First-principles data

crystal  symmetry  theory  result
Cu2Pt3W  P4/mmm  PET-OMAD-S (machine-learned potential)  shear modulus (Hill average) 87.20 GPa; Young's modulus (Hill average) 231.1 GPa; elastic constant C11 356.5 GPa; elastic constant C12 140.9 GPa; elastic constant C13 184.2 GPa; elastic constant C33 262.8 GPa
ZnSb2S  R3m  PET-OMAD-S+D3(BJ) (machine-learned potential)  shear modulus (Hill average) 20.09 GPa; Young's modulus (Hill average) 52.27 GPa; elastic constant C11 92.05 GPa; elastic constant C12 30.90 GPa; elastic constant C13 22.37 GPa; elastic constant C33 65.51 GPa
ZnCu2CdBa  I-4m2  SevenNet-l3i5 (machine-learned potential)  shear modulus (Hill average) 13.27 GPa; Young's modulus (Hill average) 36.25 GPa; elastic constant C11 57.91 GPa; elastic constant C12 34.03 GPa; elastic constant C13 41.45 GPa; elastic constant C33 56.25 GPa
Cs3RbBr4  Cmmm  PET-OMAD-S+D3(BJ) (machine-learned potential)  shear modulus (Hill average) 6.02 GPa; Young's modulus (Hill average) 15.90 GPa; Poisson's ratio (Hill average) 0.320; longitudinal speed of sound in a polycrystal 2.398 km/s; transverse speed of sound in a polycrystal 1.235 km/s; elastic Debye temperature 118.2 K